Crystal & Case & Theory & Remark & Result \\
\hline
Σ99 (771)[1-10] symmetric tilt grain boundary in fcc Cu & pulled along its normal at 0 K with the lateral lattice held, 66-site bicrystal 2.5 Å across at its narrowest with boundaries 12 Å apart, 450 eV cutoff, strain counted from the clean bicrystal's length & r²SCAN & a lower structure of the boundary exists; not fully relaxed & radius of the largest empty sphere between nuclei at 27% strain 4.1 Å; peak sideways sliding between neighbouring atoms at ε = 27% 3.1 Å \\
Bi substituting for Al at the Σ9 (221)[1-10] symmetric tilt grain boundary in fcc Al & one Bi atom per 0.48 nm² of boundary, pulled along its normal at 0 K with the lateral lattice held, 80-site bicrystal 5.6 Å across at its narrowest with boundaries 14 Å apart, strain counted from the clean bicrystal's length & r²SCAN & not fully relaxed & radius of the largest empty sphere between nuclei at 27% strain 3.9 Å; peak sideways sliding between neighbouring atoms at ε = 27% 4.2 Å \\
(101)[010] symmetric tilt grain boundary in C11b MoSi2 & pulled along its normal at 0 K with the lateral lattice held, 30-site bicrystal 3.2 Å across at its narrowest with boundaries 15 Å apart, 450 eV cutoff, strain counted from the clean bicrystal's length & r²SCAN & not fully relaxed & radius of the largest empty sphere between nuclei at 18% strain 2.5 Å; peak sideways sliding between neighbouring atoms at ε = 18% 0.7 Å \\